Calculated properties

compound & space group & case & theory & result \\
\hline
cubic CsMnF3 & Pm-3m & on the lattice of CsCdF3 & DFT-PBEsol & mean distance to the closest neighbouring atom 2.413 Å; average nearest-neighbor distance at the 6-coordinate Mn site 2.229 Å \\
InGa$_{2}$AlO$_{6}$ & #8 & - & DFT-PBE & lowest zone-center optical phonon frequency (negative if imaginary) 88.10 cm⁻¹ \\